## Al1 Cu1, (11-20) film, film thickness ~10 Å
r2SCAN+D3(BJ) results
work function: 4.13 eV

## C1 N3 Ta2 W2(11-20) surface [P3m1], 7.3 Å thick film
r2SCAN results
density of states within about 0.2 eV of the Fermi level: 0.402 states/eV per atom

## Ga1 In2 P3(100) surface [I-4m2], 8.1 Å thick film
r2SCAN results
remark: doubtful: it includes the strain energy of another functional's geometry
surface energy: 0.75 J/m²

## S6 Sn2 Zr1 [C2/m], sheet, 1-layer slab
r2SCAN+D3(BJ) results
electron affinity: 5.61 eV